Simulation summary

Compound  Symmetry  System  Functional  Remark  Formation energy for EF in the middle of the band gap [eV]
Cd1 Cu1 Ga1 S3  Cm, No. 8  antisite Cu on the Ga sublattice, at the chemical potential limit most favorable to the defect  r2SCAN with HSE06 band edges  further charges may be stable  0.20
Ac1 Cl3  P63/m, No. 176  La at the Ac position, at the chemical potential limit most favorable to the defect  r2SCAN+rVV10 with HSE06 band edges  further charges may be stable  0.02